DFT results

gas-phase reaction Ru(chd)(CO)2 + Si(OH)(NH2)3 → RuH(OSi(NH2)3)(chd)(CO)2, second reactant: a molecular model of a silanol on nitride; surface modeled: silicon nitride; chd: 1,3-cyclohexadiene by ωB97X-D3(BJ) -> Hirshfeld charge of Ru in the first reactant 0.30 e, bond distance d(H–O) (reactant 2, reacting bond) 0.96 Å, Mayer bond order in reactant 2 of the H–O bond involved in the reaction 0.94